We ran derived from the RPA on formation and cohesion (on r2SCAN's orbitals) on Pd2SnS12 [P-1] and found that its RPA formation energy per S atom is -0.20 eV.

We ran derived from the RPA on formation and cohesion (on r2SCAN's orbitals) on Cu3RuS8 [R-3, no. 148] and found that its RPA formation energy per S atom is -0.45 eV.